Simulation summary

According to PBE0-D3(BJ)/SMD//B3LYP-D4, the aqueous cleavage of the Si-N bond of Si(OH)3-NHSi(OH)3 (a cluster model of silicon nitride) by F⁻ (3 further explicit waters, etchant at 1 mol/L, associative path) (remark: this method missed its lab check) has a Gibbs energy of the reactant complex relative to the separated reactants (25 °C) of 3.3 kJ/mol, a Gibbs energy of the first transition state relative to the separated reactants (Si-F forms, 25 °C) of 37.9 kJ/mol, a Gibbs energy of the first intermediate relative to the separated reactants (adduct, 25 °C) of 22.9 kJ/mol, a Gibbs energy of the second transition state relative to the separated reactants (H transfer, 25 °C) of 45.3 kJ/mol, a Gibbs energy of the second intermediate relative to the separated reactants (adduct, 25 °C) of 9.7 kJ/mol and a Gibbs energy of the third transition state relative to the separated reactants (Si-N breaks and H transfer, 25 °C) of 26.7 kJ/mol.

According to r²SCAN+rVV10, one N2 molecule in compacted SiO$_2$ glass (static structure, most stable location in one simulation box, center-to-nearest-atom distance in undisturbed glass: 2.47 Å, shortest contact: N···O 2.67 Å) (remark: the glass is a bond-switching model) has a Bader charge of the molecule of -0.03 e, a bond length in the molecule of 1.112 Å, a largest displacement of an atom of the glass of 0.24 Å and a strain energy of the glass of 0.12 eV.

According to PBE0-D3(BJ)//ωB97X-D3(BJ), the gas-phase dissociative ionization e⁻ + MgMe(NH2) → MgMe⁺ + NH2 + 2 e⁻ (remark: not checked against measurements) has a thermochemical threshold energy at 0 K of 10.09 eV.

According to ωB97X-D3(BJ), gaseous SO(OH)⁻ (singlet, anion of: hydroxooxosulfur) has a harmonic wavenumber (mode 1 of 6 in ascending order) of 302 cm-1, a harmonic wavenumber (mode 2 of 6 in ascending order) of 427 cm-1, a harmonic wavenumber (mode 3 of 6 in ascending order) of 641 cm-1, a harmonic wavenumber (mode 4 of 6 in ascending order) of 1008 cm-1, a harmonic wavenumber (mode 5 of 6 in ascending order) of 1090 cm-1 and a harmonic wavenumber (mode 6 of 6 in ascending order) of 3826 cm-1.

According to rev-vdW-DF2//r²SCAN+rVV10, initially clean Cu(111) after adsorption of 1.5 I atoms per nm² (in-plane supercell area: 0.66 nm2) (remark: r2SCAN+rVV10 missed its lab check on level shifts) has a work function of 4.86 eV and a change in work function from the unmodified surface of -0.20 eV.

At the HSE06-D3(BJ)//r²SCAN+rVV10 level, the reaction Mo(cht)(CO)3 → Mo(cht)(CO)2* + CO (Mo(cht)(CO)3 = tricarbonyl(cycloheptatriene)molybdenum) on 2×1-reconstructed Si(100) with both atoms of each dimer terminated by one H apiece (1.18 nm² periodic slab model) (remark: r2SCAN+rVV10 missed its lab check on barriers) shows an activation barrier (from the adsorbed state) of 1.61 eV and a transition-state energy (relative to the separated reactants) of 0.93 eV.

According to scalar-relativistic MP2, a two-atom system of uncharged Cd and Xe in free space (lowest-lying state found, central collision (b = 0), energy in the centre-of-mass frame) (remark: not checked against measurements) has a distance of closest approach (at 1 eV) of 2.674 Å, a distance of closest approach (at 3 eV) of 2.296 Å, a distance of closest approach (at 10 eV) of 1.902 Å, a distance of closest approach (at 30 eV) of 1.577 Å, a distance of closest approach (at 100 eV) of 1.257 Å and a distance of closest approach (at 300 eV) of 1.001 Å.

According to rev-vdW-DF2, adsorbed I2 on Si-terminated tetragonal MoSi$_2$(112) has a zero-point energy change on adsorption of 0.01 eV, a net Bader charge on the adsorbate of -0.40 e, a work function change on adsorption (one adsorbate per 1.24 nm²) of 1.03 eV and a highest harmonic wavenumber of the adsorbate of 131 cm-1.

At the r²SCAN+rVV10 level, the surface obtained by adsorbing 12.0 HCl per nm² on bare a-InGaZnO$_4$ (in-plane supercell area: 1.16 nm2) (remark: a rebuilt layer, which a real surface needn't reach; one patch of a glass that a learned potential made) shows a mean Bader charge before the modification (surface O bonded to 1 H of the added atoms) of -1.27 e, a mean Bader charge after the modification (surface O bonded to 1 H of the added atoms) of -1.28 e, a mean length of the intact back bonds to Ga, In, Zn before the modification (surface O bonded to 1 H of the added atoms) of 1.898 Å and a mean length of the intact back bonds to Ga, In, Zn after the modification (surface O bonded to 1 H of the added atoms) of 1.927 Å.

At the rev-vdW-DF2//r²SCAN+rVV10 level, the reaction [C6H13S]* + MoCl5 → Cl* + [C6H13S]MoCl4 at a full inhibitor layer of hexanethiol (bound by HexSH → C6H13S* + ½ H2; 6.1 per nm²), less one molecule per cell, on W (110), bare (1.48 nm² periodic slab model) (remark: not checked against measurements; the reference layer relaxed to a lower form) shows a reaction energy (from the separated reactants to the separated products) of 1.10 eV.

According to scalar-relativistic r²SCAN, a two-atom system of uncharged Ar and Ru in free space (lowest-lying state found, taken as positive with the positive pole at Ru) has a dipole moment (2 Å apart) of -0.15 D, a dipole moment (2.2 Å apart) of -2.92 D, a dipole moment (2.4 Å apart) of -2.46 D, a dipole moment (2.6 Å apart) of -1.98 D, a dipole moment (2.8 Å apart) of -1.52 D and a dipole moment (3 Å apart) of -1.13 D.

At the binary-encounter-Bethe (BEB) theory on Hartree-Fock orbitals with an ωB97M-V threshold level, gaseous SnOI (name: iodooxotin) (remark: not checked against measurements) shows a total electron-impact ionization cross section at 10 eV of 0.105 Å², a total electron-impact ionization cross section at 12 eV of 1.15 Å², a total electron-impact ionization cross section at 15 eV of 2.99 Å², a total electron-impact ionization cross section at 20 eV of 5.54 Å², a total electron-impact ionization cross section at 30 eV of 8.44 Å² and a total electron-impact ionization cross section at 50 eV of 10.2 Å².

According to transition-state theory on RPBE//r²SCAN+rVV10, the reaction H2(g) + Cl* → H* + HCl(g) (exchange with a surface group; the two bonds swap partners) at a surface Si atom at a step's edge on otherwise H-terminated 4H-SiC(000$\bar{1}$) with bilayer steps (neighbouring Si site occupied by H, cell area 2.62 nm²) (remark: not checked against measurements) has a log10 of the rate of crossing the barrier in s⁻¹ (from the gas at 1 Torr, per free site, 1100 °C) of -4.1, a log10 of the rate of crossing the barrier in s⁻¹ (from the gas at 1 Torr, per free site, 1350 °C) of -2.6 and a log10 of the rate of crossing the barrier in s⁻¹ (from the gas at 1 Torr, per free site, 1600 °C) of -1.5.

At the rev-vdW-DF2//r²SCAN+rVV10 level, the reaction O-H* + Hf(NMe2)4 → O-Hf(NMe2)3* + HNMe2 (Hf(NMe2)4 = tetrakis(dimethylamido)hafnium) at a full inhibitor layer of ethanol (bound by EtOH + OH* → C2H5O* + H2O; 5.9 per nm²) on amorphous HfO$_2$ surface with an OH density of 6.7 nm⁻² (1.19 nm² periodic slab model) (remark: not checked against measurements; a lower path may exist; from a constrained structure, not a true saddle; one patch of a glass that a learned potential made) shows a transition-state energy (relative to the separated reactants) of 3.70 eV, an activation barrier (from the adsorbed state) of 4.38 eV and a shift of the transition-state energy by the inhibitor (inhibited less uninhibited surface, each at its best site) of 5.36 eV.

According to RPBE//rev-vdW-DF2, the reaction W((CH3)3CN)2(N(CH3)2)2* + H* → W((CH3)3CN)2(N(CH3)2)* + HN(CH3)2* on Si-terminated tetragonal WSi2(112) (remark: this method puts whole depositions too far uphill) has a reaction energy (each species adsorbed separately) of -0.87 eV.

According to B2GP-PLYP-D3(BJ)//ωB97X-D3(BJ), the gas-phase dissociative electron attachment e⁻ + GaH3(NCMe) → GaH3⁻ + MeCN (NCMe: acetonitrile) (remark: not checked against measurements) has a thermochemical threshold energy at 0 K of 0.39 eV.

According to PBE0-D3(BJ)/SMD//B3LYP-D4, the aqueous cleavage of the Si-Si bond of SiH3-SiH3 (a cluster model of silicon) by water (helped by NH3) (extra explicit waters: 3, etchant: 1 M, mechanism: associative) (remark: this method missed its lab check) has a Gibbs energy of the product complex relative to the separated reactants (25 °C) of -38.8 kJ/mol.

At the DFT-LDA level, the P21/c monoclinic phase of ZrO$_2$ with La dopants at 18.8% of cation sites and charge-neutralizing O vacancies at 4.69% of sites (fully relaxed, single Zr$_{26}$La$_6$O$_{61}$ SQS) (remark: not checked against measurements) shows a shortest edge of the pseudocubic cell of 5.191 Å, a middle edge of the pseudocubic cell of 5.247 Å and a longest edge of the pseudocubic cell of 5.307 Å.

According to r²SCAN+rVV10, an unsupported 8-cation-layer Hf$_{0.5}$Zr$_{0.5}$O$_2$ (112) slab cleaved from the tetragonal P42/nmc phase (orientation referred to a 3.6 Å × 3.6 Å × 5.2 Å cell, cation planes alternately Hf and Zr, 1 surface O per 37 Å² on each face replaced with 2 Cl apiece) (remark: not checked against measurements; the film left that phase as it relaxed, and what it became depends on the search) has a mean cation Bader charge in cation layer 1 (counted from the surface, mean of both faces) of 2.60 e, a mean cation Bader charge in cation layer 2 (counted from the surface, mean of both faces) of 2.65 e, a mean cation Bader charge in cation layer 3 (counted from the surface, mean of both faces) of 2.67 e and a mean cation Bader charge in cation layer 4 (counted from the surface, mean of both faces) of 2.67 e.

According to r²SCAN+rVV10, cation-deficient wurtzite Al$_{0.83}$Sc$_{0.17}$N with 4.17% of cation sites vacant to compensate O on 12.5% of anion sites (fully relaxed, single Al$_{38}$Sc$_8$N$_{42}$O$_6$ SQS) (remark: this method missed its lab check) has an electromechanical coupling kt² of 15.1 %.

According to r²SCAN with HSE06 band edges, a substitutional As impurity at the O site (As$_\text{O}$) in PZT 50/50 (Pb$_2$ZrTiO$_6$) in R3m (9b site bonded to 1 Zr, 1 Ti and 1 Pb, average bond length 2.19 Å) (remark: an unsure finite-size correction; the host's gap is unsure; this method missed its lab check) has a transition level above valence band (+5/+3) of 2.10 eV and a transition level below conduction band (+5/+3) of 1.78 eV.

At the r²SCAN+rVV10 level, EtCOOH adsorbed on β-Si3N4(0001) with 6.0 F and 6.0 NH per nm² (0.67 intact molecules per nm²) shows a shortest hydrogen bond (O-H···F, from the adsorbate's H to the acceptor) of 1.86 Å and a largest change in C-O bond length on adsorption of -0.019 Å.

At the r²SCAN+rVV10//rev-vdW-DF2 level, the reaction Ir(cyclo[CH2CHCHCHCHCH])(MeCp)* → Ir(MeCp)* + cyclo[CH2CHCHCHCHCH]* on Ir(211) (remark: this method puts whole depositions too far uphill; a pose with a barely broken bond is lower) shows a reaction energy (each species adsorbed separately) of -0.79 eV.

At the harmonic transition-state theory on RPBE//rev-vdW-DF2 level, *C$_2$H$_6$ → *C$_2$H$_5$ + *H on NiSi$_2$(111) (Si-terminated) (remark: the reactant is unbound in this method, so this means little) shows a log10 of the forward rate constant in s⁻¹ (200 °C) of -6.4, a log10 of the forward rate constant in s⁻¹ (300 °C) of -3.4 and a log10 of the forward rate constant in s⁻¹ (400 °C) of -1.2.